Simulation summary

When Sc3SeI4Br3 [#156] is calculated with r2SCAN+rVV10, the Sc–Se nearest-neighbor distance is 2.61 Å, the Sc–Br nearest-neighbor distance is 2.66 Å and the Sc–I nearest-neighbor distance is 2.88 Å. We ran DFT-r2SCAN on InAu2Ca3 [#123] and found that its volume-specific absorption cross-section σ_abs/V of a small sphere in H₂O (400–700 nm) is 37 μm²/μm³ and its volume-specific absorption cross-section σ_abs/V of a small sphere in H₂O (700–1350 nm) is 3.8 μm²/μm³.